PBEsol gives BeCdSn2SbAs3 (space group Cm, monoclinic) a K0 of 57 GPa.